DFT results

## Ga2Al2B3Sb7 (R3m)
r2SCAN results
formation energy per atom: 0.17 eV/atom

## hexagonal Nb₄MgC₂As (P-6m2)
RPA@r²SCAN results
formation energy per atom: -0.55 eV/atom

## monoclinic FePS₄ (C2/m)
LDA results
remark: doubtful: it includes the strain energy of another functional's geometry
formation energy per atom: -0.59 eV/atom

## rhombohedral MgZn₅S₄Te₂ (R3)
SevenNet-l3i5 (machine-learned potential) results
formation energy per atom: -0.75 eV/atom